First-principles data

| Crystal | Case | Functional | Remark | Result |
|---|---|---|---|---|
| methylated a-SiO2 representing SiOCH, with surface densities of 2.8 nm⁻² for Si-CH3 and 1.4 nm⁻² for OH | reaction [C4H9O3P]H* + Ru(EtCp)(dmpd) → [C4H9O3P]Ru(EtCp)* + Hdmpd (Ru(EtCp)(dmpd) = (2,4-dimethylpentadienyl)(ethylcyclopentadienyl)ruthenium) at a full inhibitor layer of butylphosphonic acid (bound by BuPO3H2 + OH* → PC4H10O3* + H2O; 0.7 per nm²), 1.45 nm² cell, gas at 10 Pa | transition-state theory on rev-vdW-DF2//r2SCAN+rVV10 | not checked against measurements; from a constrained structure, not a true saddle; one patch of a glass that a learned potential made; the slab may have a lower form; the top may be a constrained point on the way into the layer; with estimated vibrations | Arrhenius activation energy E_a with the adsorbed state as initial state, T = 250 °C 1.62 eV; log10 k_fwd (k_fwd in s⁻¹, adsorbed reactant) at 250 °C -1.9; log10 of the backward rate constant (s⁻¹) at 250 °C 4.1; decadic logarithm of the reaction probability per incident molecule at 250 °C -14.4 |
| amorphous Si3N4 with 4.3 NH2 and 4.3 NH per nm², carrying the product of Ru(chd)(CO)3 → Ru(chd)(CO)2* + CO | reaction Ru(chd)(CO)2* + H2 → Ru(chd)(CO)2(H2) (which leaves the surface), 1.16 nm² cell, gas at 10 Pa | transition-state theory on optB88-vdW//r2SCAN+rVV10 | not checked against measurements; its edge-sharing tetrahedra may be unusually reactive; one patch of a glass that a learned potential made; the slab has a lower form | Arrhenius activation energy E_a with the adsorbed state as initial state, T = 250 °C 0.84 eV; log10 k_fwd (k_fwd in s⁻¹, adsorbed reactant) at 250 °C 4.4; log10 of the backward rate constant (s⁻¹) at 250 °C 9.5; Arrhenius desorption energy E_des of the gaseous product, T = 250 °C 0.67 eV; log10 of the rate coefficient for desorption of the gaseous product in s⁻¹ at 250 °C 11.2; decadic logarithm of the reaction probability per incident molecule at 250 °C -7.6 |